Computed values

one hydrogen atom introduced into the amorphous MoN structure, in one cell, at the highest saddle of the easiest endless path, with nearby atoms Mo 1.70, Mo 1.76, Mo 1.78, N 1.92 Å away, without zero-point energy / PBEsol on rescaled r2SCAN geometries (remark: not checked against measurements; for H in metallic glasses such barriers are mostly above the measured ones; a learned potential made the glass) / activation energy of permeability (per atom, from H2 gas) 1.06 eV / diffusion activation energy 1.45 eV
an extra O atom in amorphous Ti42Si8N50, in one cell, at the highest saddle of the easiest endless path, with nearby atoms Si 1.72, Ti 2.15, Ti 2.19, Ti 2.71 Å away, without zero-point energy / r2SCAN (remark: not checked against measurements; a saddle's energy may be too low, if the glass itself settled; for H in metallic glasses such barriers are mostly above the measured ones; a learned potential made the glass) / energy barrier to permeation per permeating atom measured from gas-phase O2 (S = 1) -1.35 eV / diffusion activation energy 3.28 eV
one nitrogen atom introduced into the amorphous WSi2 structure, in one cell, at the highest saddle of the easiest endless path, with nearby atoms Si 1.75, Si 1.77, W 1.98 Å away, without zero-point energy / r2SCAN (remark: not checked against measurements; for H in metallic glasses such barriers are mostly above the measured ones; a learned potential made the glass) / activation energy of permeability (per atom, from N2 gas) 1.53 eV / diffusion activation energy 2.45 eV
one nitrogen atom introduced into the amorphous Ru50Ta50 structure, in one cell, at the highest saddle of the easiest endless path, with nearby atoms Ta 1.97, Ta 2.00, Ta 2.04, Ru 2.19 Å away, without zero-point energy / RPBE on rescaled r2SCAN geometries (remark: not checked against measurements; for H in metallic glasses such barriers are mostly above the measured ones; a learned potential made the glass) / activation energy of permeability (per atom, from N2 gas) 0.05 eV / diffusion activation energy 1.47 eV
one hydrogen atom introduced into the amorphous Ta4N5 structure, in one cell, at the highest saddle of the easiest endless path, with nearby atoms N 1.35, Ta 1.91, Ta 2.03 Å away, without zero-point energy / r2SCAN (remark: not checked against measurements; for H in metallic glasses such barriers are mostly above the measured ones; a learned potential made the glass) / activation energy of permeability (per atom, from H2 gas) 1.45 eV / diffusion activation energy 1.93 eV
one fluorine atom introduced into the amorphous TiSi structure, averaged over supercells, no ZPE correction / r2SCAN (remark: not checked against measurements; a saddle's energy may be too low, if the glass itself settled; for H in metallic glasses such barriers are mostly above the measured ones; a learned potential made the glass) / activation energy of permeability (per atom, from F2 gas) -1.37 eV
one oxygen atom introduced into the amorphous Ti37Al27C36 structure, in one cell, at the highest saddle of the easiest endless path, with nearby atoms Al 1.77, Al 1.78, Ti 2.12 Å away, without zero-point energy / r2SCAN (remark: not checked against measurements; for H in metallic glasses such barriers are mostly above the measured ones; a learned potential made the glass) / energy barrier to permeation per permeating atom measured from gas-phase O2 (S = 1) -3.02 eV / diffusion activation energy 1.50 eV
one oxygen atom introduced into the amorphous Ta36Si14N50 structure, in one cell, at the highest saddle of the easiest endless path, with nearby atoms Si 1.80, Si 1.86, Ta 2.11, Ta 2.17 Å away, without zero-point energy / PBEsol on rescaled r2SCAN geometries (remark: not checked against measurements; for H in metallic glasses such barriers are mostly above the measured ones; a learned potential made the glass) / energy barrier to permeation per permeating atom measured from gas-phase O2 (S = 1) -1.65 eV / diffusion activation energy 2.81 eV
one nitrogen atom introduced into the amorphous WN structure, in one cell, at the highest saddle of the easiest endless path, with nearby atoms W 1.95, W 2.01, W 2.08, N 2.16, W 2.26 Å away, without zero-point energy / PBEsol on rescaled r2SCAN geometries (remark: not checked against measurements; a saddle's energy may be too low, if the glass itself settled; one hop may have a higher saddle; exchange with the host's own atoms wasn't searched, and may be easier; for H in metallic glasses such barriers are mostly above the measured ones; a learned potential made the glass) / activation energy of permeability (per atom, from N2 gas) 1.67 eV / diffusion activation energy 2.38 eV
an extra Cl atom in amorphous Ta2N, in one cell, at the highest saddle of the easiest endless path, with nearby atoms Ta 2.37, Ta 2.37, Ta 2.37, Ta 2.38, Ta 2.63, Ta 2.78 Å away, without zero-point energy / RPBE on rescaled r2SCAN geometries (remark: not checked against measurements; a cell of the glass isn't fully settled; for H in metallic glasses such barriers are mostly above the measured ones; a learned potential made the glass) / activation energy of permeability (per atom, from Cl2 gas) 3.11 eV / diffusion activation energy 3.43 eV
one fluorine atom introduced into the amorphous WSi2 structure, in one cell, at the highest saddle of the easiest endless path, with nearby atoms Si 1.70, W 2.15, Si 2.49 Å away, without zero-point energy / RPBE on rescaled r2SCAN geometries (remark: not checked against measurements; an unconverged hop may be higher; for H in metallic glasses such barriers are mostly above the measured ones; a learned potential made the glass) / activation energy of permeability (per atom, from F2 gas) 0.12 eV
one hydrogen atom introduced into the amorphous Ta50N32O18 structure, averaged over supercells, no ZPE correction / RPBE on rescaled r2SCAN geometries (remark: not checked against measurements; for H in metallic glasses such barriers are mostly above the measured ones; a learned potential made the glass) / activation energy of permeability (per atom, from H2 gas) 0.75 eV / diffusion activation energy 1.10 eV
one hydrogen atom introduced into the amorphous TaN structure, in one cell, at the highest saddle of the easiest endless path, with nearby atoms N 1.31, Ta 1.90, Ta 2.38 Å away, without zero-point energy / RPBE on rescaled r2SCAN geometries (remark: not checked against measurements; for H in metallic glasses such barriers are mostly above the measured ones; a learned potential made the glass) / activation energy of permeability (per atom, from H2 gas) 1.40 eV / diffusion activation energy 1.72 eV
an extra H atom in amorphous W2N, in one cell, at the highest saddle of the easiest endless path, with nearby atoms W 1.77, W 1.83, W 1.86 Å away, without zero-point energy / RPBE on rescaled r2SCAN geometries (remark: not checked against measurements; for H in metallic glasses such barriers are mostly above the measured ones; a learned potential made the glass) / activation energy of permeability (per atom, from H2 gas) 1.14 eV
one fluorine atom introduced into the amorphous Ta36Si14N50 structure, in one cell, at the highest saddle of the easiest endless path, with nearby atoms Si 1.88, Ta 2.07, Si 2.16 Å away, without zero-point energy / PBEsol on rescaled r2SCAN geometries (remark: not checked against measurements; for H in metallic glasses such barriers are mostly above the measured ones; a learned potential made the glass) / activation energy of permeability (per atom, from F2 gas) -1.64 eV / diffusion activation energy 2.27 eV
one oxygen atom introduced into the amorphous Ta4N5 structure, single supercell, highest TS on the easiest percolation path, d(Ta) = 1.96, 1.96, 2.07 Å, w/o ZPE / PBEsol on rescaled r2SCAN geometries (remark: not checked against measurements; for H in metallic glasses such barriers are mostly above the measured ones; a learned potential made the glass) / energy barrier to permeation per permeating atom measured from gas-phase O2 (S = 1) -0.88 eV / diffusion activation energy 3.05 eV
an extra C atom in amorphous Ta2N, in one cell, at the highest saddle of the easiest endless path, with nearby atoms Ta 2.01, Ta 2.02, Ta 2.21, Ta 2.25, Ta 2.51 Å away, without zero-point energy / PBEsol on rescaled r2SCAN geometries (remark: not checked against measurements; for H in metallic glasses such barriers are mostly above the measured ones; a learned potential made the glass) / activation energy of permeation (per atom, from diamond) 0.95 eV / diffusion activation energy 2.55 eV
one hydrogen atom introduced into the amorphous Mo2C structure, averaged over supercells, no ZPE correction / r2SCAN (remark: not checked against measurements; for H in metallic glasses such barriers are mostly above the measured ones; a learned potential made the glass) / activation energy of permeability (per atom, from H2 gas) 0.64 eV / diffusion activation energy 0.79 eV
one fluorine atom introduced into the amorphous Ti35Al15N50 structure, in one cell, at the highest saddle of the easiest endless path, with nearby atoms Ti 2.00, Al 2.27, N 2.28 Å away, without zero-point energy / PBEsol on rescaled r2SCAN geometries (remark: not checked against measurements; for H in metallic glasses such barriers are mostly above the measured ones; a learned potential made the glass) / activation energy of permeability (per atom, from F2 gas) -2.16 eV
one carbon atom introduced into the amorphous Ti42Si8N50 structure, in one cell, at the highest saddle of the easiest endless path, with nearby atoms N 1.33, Ti 2.09, Ti 2.15, Ti 2.22 Å away, without zero-point energy / RPBE on rescaled r2SCAN geometries (remark: not checked against measurements; for H in metallic glasses such barriers are mostly above the measured ones; a learned potential made the glass) / activation energy of permeation (per atom, from diamond) 2.92 eV
one nitrogen atom introduced into the amorphous Ti37Al27C36 structure, in one cell, at the highest saddle of the easiest endless path, with nearby atoms Al 1.81, Al 1.89, Ti 1.89 Å away, without zero-point energy / RPBE on rescaled r2SCAN geometries (remark: not checked against measurements; for H in metallic glasses such barriers are mostly above the measured ones; a learned potential made the glass) / activation energy of permeability (per atom, from N2 gas) -0.16 eV / diffusion activation energy 1.63 eV
one carbon atom introduced into the amorphous Ru50Ta50 structure, averaged over supercells, no ZPE correction / r2SCAN (remark: not checked against measurements; for H in metallic glasses such barriers are mostly above the measured ones; a learned potential made the glass) / activation energy of permeation (per atom, from diamond) 0.99 eV / diffusion activation energy 1.93 eV
one carbon atom introduced into the amorphous Ta36Si14N50 structure, averaged over supercells, no ZPE correction / r2SCAN (remark: not checked against measurements; for H in metallic glasses such barriers are mostly above the measured ones; a learned potential made the glass) / activation energy of permeation (per atom, from diamond) 2.99 eV
an extra O atom in amorphous W36Si14N50, mean over cells, without zero-point energy / r2SCAN (remark: not checked against measurements; for H in metallic glasses such barriers are mostly above the measured ones; a learned potential made the glass) / energy barrier to permeation per permeating atom measured from gas-phase O2 (S = 1) -0.47 eV / diffusion activation energy 3.76 eV